Calculated properties

Task: estimate the optB86b-vdW result for trigonal TiHf3S5Se3 in P3m1, #156 (remark: doubtful: the gap is so narrow that the bands may be crossed or inverted).
Answer: calculated lowest direct band-gap energy E_dir 0.155 eV